Calculated properties

Task: estimate the r²SCAN+rVV10 result for tris(methylcyclopentadienyl)yttrium adsorbed on amorphous SiO2 with 4.1 OH per nm² (1.45 nm² cell) (remark: one patch of a glass that a learned potential made; the slab has a lower form).
Answer: closest Y···O contact, Y of the molecule to O of the surface 2.70 Å, maximum relative elongation of the molecule's Y–C bonds on adsorption 6 % and adsorbate net charge from Bader analysis 0.05 e